{"compound": "Li2TeBr6", "space_group": "P-31m", "method": "rVV10", "directionally averaged hole effective mass (harmonic mean) [m_0]": 1.638, "arithmetic mean of the Voigt and Reuss shear moduli [GPa]": 9.00, "polycrystalline Young's modulus (Hill) [GPa]": 23.08, "second-order elastic constant C11 [GPa]": 40.66, "second-order elastic constant C12 [GPa]": 12.37, "second-order elastic constant C13 [GPa]": 8.19}
{"compound": "H2InI5", "space_group": "P1", "method": "r²SCAN+D3(BJ)", "directionally averaged hole effective mass (harmonic mean) [m_0]": 0.900}
{"compound": "ZrNiGe half-Heusler", "method": "r2SCAN meta-GGA", "directionally averaged hole effective mass (harmonic mean) [m_0]": 0.538}
{"compound": "Ba2TlSbO6", "space_group": "I4/m", "method": "rVV10", "remark": "doubtful", "directionally averaged hole effective mass (harmonic mean) [m_0]": 1.490}
{"compound": "CaZn3W4O16", "space_group": "P2", "method": "r²SCAN+D3(BJ)-ATM", "directionally averaged hole effective mass (harmonic mean) [m_0]": 2.644}
{"compound": "KInO2", "space_group": "P6_3/mmc", "method": "r²SCAN+D3(BJ)-ATM", "remark": "doubtful", "directionally averaged hole effective mass (harmonic mean) [m_0]": 1.732}
{"compound": "BaSr2O3", "space_group": "P-3m1", "method": "DFT (PBEsol)", "remark": "doubtful", "directionally averaged hole effective mass (harmonic mean) [m_0]": 1.077}
{"compound": "YAlCl6", "space_group": "C2", "method": "TASK", "remark": "doubtful", "directionally averaged hole effective mass (harmonic mean) [m_0]": 4.096}